Task: estimate the r2SCAN result for interstitial oxygen near the interfaces of SiO2 with the two polar faces of 4H-SiC (model 3) (4.6 Å into the 4H-SiC from interface 1, the Si face, (0001), of 4H-SiC against SiO2, bonded to 1 C + 1 Si at charge 0, bonded to 3 Si at charge -2) (remark: one site in one model; one charge is only metastable; the same calculation in HSE06 missed its lab check).
Answer: ε(0/-1) − E_VBM, 4H-SiC 2.97 eV